We ran r2SCAN on CsH3Cu2S2O10 (C2/m) and found that its formation enthalpy is -1.32 eV per atom.
We ran PBEsol on Cd2HgZnS4 (Cm) and found that its formation enthalpy is -0.54 eV per atom.
We ran r2SCAN on Ba8Cd3Cu3Zn2 (P1) and found that its formation enthalpy is -0.13 eV per atom.
When GaAu₄ (#121) is calculated with PBEsol, the formation enthalpy is 0.02 eV per atom.
When Cu₄YCd (#216) is calculated with LDA, the formation enthalpy is -0.27 eV per atom.
We ran rSCAN on In₂Sc₃N₅ (#71) (remark: doubtful: it includes the strain energy of another functional's geometry) and found that its formation enthalpy is -1.27 eV per atom.
When Al₂CuAsSe₂ (#119) is calculated with PBEsol, the formation enthalpy is -0.54 eV per atom.
We ran vdW-DF-C09 on Ba3CaSn2O9 (P-3m1) (remark: doubtful: it includes the strain energy of another functional's geometry) and found that its formation enthalpy is -2.42 eV per atom.
When MgAgCaSr (#2) is calculated with HSE06 (remark: doubtful: it includes the strain energy of another functional's geometry), the formation enthalpy is -0.13 eV per atom.
We ran r2SCAN+rVV10 on VW₃S₈ (#187) (remark: doubtful: it includes the strain energy of another functional's geometry) and found that its formation enthalpy is -1.01 eV per atom.
When Lu₃O₄At (#123) is calculated with r2SCAN, the formation enthalpy is -3.37 eV per atom.
When Ni₂MoCrTi₄ (#123) is calculated with OFR2, the formation enthalpy is -0.24 eV per atom.
We ran HSE06 on SnAg₂BaSe₂Te₂ (#42) and found that its formation enthalpy is -0.76 eV per atom.
We ran SevenNet-0+D3(BJ) (machine-learned potential) on Be₂SrCs₂F₈ (#166) and found that its formation enthalpy is -3.32 eV per atom.
When VMoPt8 (P4/m) is calculated with r2SCAN+rVV10, the formation enthalpy is -0.33 eV per atom.
We ran LDA on AlPd₈ (#139) (remark: doubtful: it includes the strain energy of another functional's geometry) and found that its formation enthalpy is -0.31 eV per atom.
When Zn₁₀Au₃CuMg₂ (#8) is calculated with PET-OMat-S (machine-learned potential), the formation enthalpy is -0.18 eV per atom.
When Hg₄SiGe₃ (#160) is calculated with r2SCAN-L (remark: doubtful: it includes the strain energy of another functional's geometry), the formation enthalpy is 0.34 eV per atom.
When SnZnMg₂Se₄ (#25) is calculated with WC, the formation enthalpy is -0.84 eV per atom.
We ran rev-vdW-DF2 on SnCoIn₂ (#216) (remark: doubtful: it includes the strain energy of another functional's geometry) and found that its formation enthalpy is 0.45 eV per atom.
We ran optPBE-vdW on InSb₄Se₇ (#164) and found that its formation enthalpy is -0.29 eV per atom.
We ran HSE06 on WGaScO₆ (#163) (remark: doubtful: it includes the strain energy of another functional's geometry) and found that its formation enthalpy is -2.49 eV per atom.
We ran PET-OMat-S (machine-learned potential) on Hf2W (C2/m) and found that its formation enthalpy is 0.07 eV per atom.
We ran PBE+U on Mn₈ZnCo₃O₁₆ (#115) and found that its formation enthalpy is -1.86 eV per atom.